First-principles data

Crystal, Symmetry, Case, Functional, Remark, "Mean distance from B to 3 Si neighbours (for the defect's B, 64-site cell) [Å]", Net spin moment [μB]
diamond cubic Si, Fd-3m, "B on Si's site next to a vacancy of Si, charge -1, C3v symmetry", r²SCAN, the ground state's spin is unsure, 2.039, 2